First-principles data

Crystal	Space group	Theory	Remark	Result
Al2CuY	R-3m, no. 166	r2SCAN meta-GGA	-	Bader volume averaged over Y sites 16.5 Å³; Bader volume averaged over Cu sites 21.4 Å³; Bader volume averaged over Al sites 16.9 Å³
Mg8Au	I4/mmm	r2SCAN meta-GGA	metallic, and in good metals electrons carry most of the heat	Pugh's ductility index (B/G) 3.19; vl 4.41 km/s; sound velocity vT (shear mode) 2.07 km/s; average elastic wave velocity vm 2.33 km/s; Debye temperature 252 K; lower limit of lattice thermal conductivity 0.63 W/m-K
BaSrMgWO6	F-43m	r2SCAN meta-GGA	-	enthalpy of formation -3.00 eV per atom
MnTlNa2Cl8	P-1, no. 2	r2SCAN+U+rVV10	-	energy above the ground-state hull 25 meV per atom; ρ_calc 3.28 g cm⁻³; heat of formation with spin-orbit effects included -1.368 eV per atom
FeB3F12	P6_3/m, no. 176	r2SCAN+U+rVV10	-	calculated E_gap 2.85 eV
AlCu4Mg	F-43m, no. 216	r2SCAN meta-GGA	-	small-sphere absorption in water over the 400–700 nm range 16 μm²/μm³; small-sphere absorption in water over the 700–1350 nm range 5.4 μm²/μm³
FeMgTlCl5	C2/c, no. 15	r2SCAN+U+rVV10	-	enthalpy of formation -1.52 eV per atom
K2SrSnSe4	I-42m	r2SCAN+rVV10	-	enthalpy of formation -1.37 eV per atom